First-principles data

r²SCAN ΔSCF on r²SCAN+rVV10 geometries run on hydroxylated β-Ga2O3(010) (5.8 terminal OH/nm², 5.8 bridging OH/nm²), N atom (in C6H18N3Zr; bonded to 2 C and Zr, and to Ga of the surface) of the adsorbed product of the step O-H* + Zr(NMe2)4 → O-Zr(NMe2)3* + HNMe2, areal coverage of 0.73 per square nanometer (remark: its lab check passed, but had no case like this; the product may have lower forms) finished: N 1s BE (vs. E_vac of the adsorbate-free surface, one-point calibration to experiment) = 402.65 eV
PBEsol ΔSCF on r²SCAN+rVV10 geometries run on (101)-oriented α-cristobalite SiO2 with a single-silanol surface concentration of 4.9 × 10¹⁴ cm⁻², N atom (in a molecule with no bond to the surface; bonded to 2 C and Zr; one of 4 alike) of intact adsorbed Zr(NEtMe)4, areal coverage of 0.61 per square nanometer (remark: its lab check passed, but had no case like this; at best metastable, as a reacted form is lower) finished: N 1s BE (vs. E_vac of the adsorbate-free surface, one-point calibration to experiment) = 403.08 eV
HSE06 ΔSCF on r²SCAN+rVV10 geometries run on β-Si3N4(0001) with 6.0 Si-H and 6.0 NH per nm², surface N atom (bonded to 2 H and 2 Si; donating an H bond to Br; 0.1 Å below the adsorbate-free surface's top heavy atom) beside reacted HBr (split into Br (with no bond to the surface) and H (on N)), areal coverage of 0.67 per square nanometer (remark: its lab check passed, but had no case like this; other products may be lower) finished: N 1s BE (vs. E_vac of the adsorbate-free surface, one-point calibration to experiment) = 404.15 eV, N 1s core-level shift with respect to the substrate line = 2.66 eV
r²SCAN ΔSCF on r²SCAN+rVV10 geometries run on hydroxylated (001) face of monoclinic-phase HfO2 bearing 7.6 bridging OH groups per square nanometer, N atom (in C9H17N2Zr; bonded to 2 C and Zr, and to Hf of the surface; one of 2 alike) of the adsorbed product of the step O-H* + ZrCp(NMe2)3 → O-Zr(C5H5)(NMe2)2* + HNMe2, areal coverage of 0.95 per square nanometer (remark: its lab check passed, but had no case like this; the product may have lower forms) finished: N 1s BE (vs. E_vac of the adsorbate-free surface, one-point calibration to experiment) = 402.72 eV
RPBE ΔSCF on r²SCAN+rVV10 geometries run on TiN(111) with a full NH adlayer extending the nitrogen sublattice, surface N atom (bonded to H and 3 Ti, and to Mg of the adsorbate; 0.1 Å above the adsorbate-free surface's top heavy atom; one of 2 alike) beside the adsorbed product of the step N-H* + MgCp2 → N-Mg(C5H5)* + CpH, areal coverage of 1.08 per square nanometer (remark: its lab check passed, but had no case like this; an idealized termination; the product may have lower forms) finished: binding energy of the N 1s photoemission line (zero at the Fermi level, calibrated using one measured line) = 396.83 eV, N 1s core-level shift with respect to the substrate line = -0.39 eV
HSE06 ΔSCF on r²SCAN+rVV10 geometries run on pristine GaN(10-10), N atom (in NH2; bonded to 2 H, and to 2 Ga of the surface) of the adsorbed product of the step NH3 → NH2* + H* (NH3 dissociates at a bond to H), areal coverage of 1.01 per square nanometer (remark: its lab check passed, but had no case like this; the product may have lower forms) finished: N 1s BE (vs. E_vac of the adsorbate-free surface, one-point calibration to experiment) = 403.62 eV, N 1s core-level shift with respect to the substrate line = 1.83 eV
PBEsol ΔSCF on r²SCAN+rVV10 geometries run on hydroxylated (001) face of monoclinic-phase ZrO2 bearing 7.5 bridging OH groups per square nanometer, N atom (in C6H17HfN2O; bonded to 2 C and Hf; one of 2 alike) of the adsorbed product of the step O-Hf(NEtMe)3* + H2O → O-Hf(NEtMe)2(OH)* + HNEtMe (earlier: Hf(NEtMe)4 binds at O-H and loses NEtMe as HNEtMe), areal coverage of 0.93 per square nanometer (remark: its lab check passed, but had no case like this; the product may have lower forms) finished: N 1s BE (vs. E_vac of the adsorbate-free surface, one-point calibration to experiment) = 402.30 eV